Computed values

NbSbO5 [P4/nmm] was studied in sX-LDA, where its calculated minimum direct band gap equals 3.853 eV.